{"formula": "(001) CaRh₂Si₂ surface", "sg": "I4/mmm", "case": "Ca termination above Si and, on the other side, Si termination above 2 Rh", "xc": "r²SCAN", "average surface energy [J/m2]": 1.30, "mean surface stress (f_xx + f_yy)/2 (tension positive) [N/m]": 0.3}
{"formula": "(001) BaPtAuAl₅ surface", "sg": "Imm2", "case": "a half-occupied layer of BaAl termination above 2 Al and Pt and, on the other side, a half-occupied layer of BaAl termination above 2 Al and Au", "xc": "r²SCAN", "average surface energy [J/m2]": 1.09, "mean surface stress (f_xx + f_yy)/2 (tension positive) [N/m]": 0.4}